DFT results

α-cristobalite SiO2(101) with a single-silanol density of 4.9 × 10^14 cm⁻², etch step (*NH)2(*O)SiF + HF(g) + H2O(g) → (*NH)(*O)SiF2···*NH2 + H2O(g) (HF adding across the Si-N back bond, with H2O as the proton's relay; NH in place of two of the site's O neighbours), 1.63 nm² supercell; transition-state theory on r2SCAN+rVV10 (remark: this method missed its lab check on barriers); log10 of the first-order rate constant in s⁻¹ for reaction of the adsorbed reactant at 25 °C -2.2; log10 of the first-order rate constant in s⁻¹ for reaction of the adsorbed reactant at 250 °C 3.7; log10 of the first-order rate constant in s⁻¹ for reaction of the adsorbed reactant at 600 °C 6.8
adsorbate-free 2×1-reconstructed Si(001) surface in a 4-dimer simulation cell, reaction SiHCl3(g) → SiHCl2* + Cl* (dissociative adsorption; the two halves go to the two atoms of one dimer) at whichever two nearby dimer atoms give the lowest path (bare Si and bare Si), 1.18 nm² supercell; transition-state theory on r2SCAN+rVV10 (remark: this method missed its lab check on barriers); log₁₀ of the first-order rate constant for reaction from the adsorbed state, in s⁻¹, at 800 °C 11.2; log₁₀ of the first-order rate constant for reaction from the adsorbed state, in s⁻¹, at 1000 °C 11.3